{"formula": "Mn-Cu-Ga compound MnCuGa2", "sg": "P4/mmm", "xc": "r2SCAN", "calculated band gap [eV]": 0.00}
{"formula": "Fr2KCuF6", "sg": "Fm-3m", "xc": "HSE06", "calculated band gap [eV]": 4.26}
{"formula": "LiPaPd2As2", "sg": "P-3m1", "xc": "HSE06", "calculated band gap [eV]": 0.74}
{"formula": "Sr6SbAs2I3", "sg": "C2/m", "xc": "r2SCAN+rVV10", "calculated band gap [eV]": 1.61}
{"formula": "europium scandium tin oxide (Eu2Sc2Sn2O)", "sg": "I4/mmm", "xc": "HSE06", "calculated band gap [eV]": 0.00}
{"formula": "β-dizinc pyrophosphate", "sg": "C2/m", "xc": "GW (G₀W₀@r2SCAN)", "calculated band gap [eV]": 7.13}
{"formula": "SrCa7Mn7TiO22", "sg": "Cm", "xc": "HSE06", "calculated band gap [eV]": 0.00}
{"formula": "thallium magnesium chromium fluoride (Tl2MgCrF6)", "sg": "I4/mmm", "xc": "r2SCAN+U", "calculated band gap [eV]": 1.11}
{"formula": "lithium copper titanium sulfide (Li2Cu2TiS4)", "sg": "I-42m", "xc": "r2SCAN", "calculated band gap [eV]": 1.84}
{"formula": "potassium indium bromide (KIn4Br5)", "sg": "I4/m", "xc": "HSE06", "calculated band gap [eV]": 2.21}
{"formula": "Na3LiU2Se6", "sg": "C2/m", "xc": "HSE06", "calculated band gap [eV]": 2.26}
{"formula": "Cs4BiSbCl12", "sg": "I41/amd", "xc": "HSE06", "calculated band gap [eV]": 1.33}
{"formula": "calcite-type manganous carbonate", "xc": "HSE06", "calculated band gap [eV]": 5.43}
{"formula": "Mn5Fe(PO4)6", "sg": "P1", "xc": "HSE06", "calculated band gap [eV]": 2.01}
{"formula": "titanium niobium boride (TiNbB3)", "sg": "Cmcm", "xc": "r2SCAN", "calculated band gap [eV]": 0.00}
{"formula": "PbDyAgCl6", "sg": "P-31c", "xc": "r2SCAN+rVV10", "remark": "4f levels left out", "calculated band gap [eV]": 3.53}
{"formula": "RbPb2F5", "sg": "Immm", "xc": "HSE06", "calculated band gap [eV]": 5.14}
{"formula": "C7H12O6", "sg": "P2_1", "xc": "HSE06", "calculated band gap [eV]": 5.79}
{"formula": "strontium nickel phosphide (SrNiP)", "sg": "P2_13", "xc": "r2SCAN", "calculated band gap [eV]": 0.00}
{"formula": "LaRh2GeP", "sg": "P4/nmm", "xc": "HSE06", "calculated band gap [eV]": 0.00}
{"formula": "Cs2KAsO4", "sg": "P2_1/m", "xc": "HSE06", "calculated band gap [eV]": 5.43}
{"formula": "potassium silver hafnium telluride (K2Ag2HfTe4)", "sg": "C222", "xc": "HSE06", "calculated band gap [eV]": 1.99}
{"formula": "potassium bismuth tin oxide (K3Bi3SnO8)", "sg": "R-3m", "xc": "HSE06", "calculated band gap [eV]": 2.31}
{"formula": "barium palladium sulfide (BaPd2S3)", "sg": "P4_12_12", "xc": "HSE06", "calculated band gap [eV]": 1.79}
{"formula": "rubidium silver lead chloride (RbAgPbCl6)", "sg": "P312", "xc": "HSE06", "calculated band gap [eV]": 1.68}
{"formula": "Rb2PtAs", "sg": "Cmcm", "xc": "HSE06", "calculated band gap [eV]": 0.00}
{"formula": "Ca2Rh5InAs2", "sg": "P4/mbm", "xc": "r2SCAN", "calculated band gap [eV]": 0.00}
{"formula": "Sn3Se2I2", "sg": "C2/m", "xc": "HSE06", "calculated band gap [eV]": 0.88}
{"formula": "Tl2VBr5Cl", "sg": "I4mm", "xc": "r2SCAN+U+rVV10", "calculated band gap [eV]": 0.72}
{"formula": "barium plutonium oxide (Ba4PuO5)", "sg": "I4", "xc": "HSE06", "calculated band gap [eV]": 0.00}
{"formula": "yttrium aluminum germanide (YAlGe)", "sg": "Cmcm", "xc": "r2SCAN", "calculated band gap [eV]": 0.00}
{"formula": "CuC6N2H4SCl", "sg": "Ima2", "xc": "HSE06", "calculated band gap [eV]": 1.69}